{"formula": "CdAlS2Cl", "sg": "P2/m", "case": "at 4.5 GPa", "xc": "PBEsol+D3(BJ)", "orientationally averaged effective hole mass (harmonic average) [m0]": 0.994}
{"formula": "Sn2SbS2Cl3", "sg": "Cmc21", "xc": "PBE", "orientationally averaged effective hole mass (harmonic average) [m0]": 2.360}